[r2SCAN] As in Si(001) at +1% strain under Sb at Δμ = −0.47 eV: surface energy (E_surf) = 0.779 J/m2, chemical potential at which the surface clears = -1.10 eV, average surface stress = -0.117 N/m, chemical-potential margin to the nearest phase boundary = 0.62 eV, ΔE_seg = -1.10 eV